Computed values

Compound & Space group & Functional & Directionally averaged hole effective mass (harmonic mean) [m0] & Shear modulus (VRH average) [GPa] & Young's modulus (Voigt–Reuss–Hill average) [GPa] & Second-order elastic constant C11 [GPa] & Second-order elastic constant C12 [GPa] \\
\hline
PbZnOTe & P63mc & DFT-PBEsol & 0.310 & 21.97 & 58.55 & 93.25 & 48.62 \\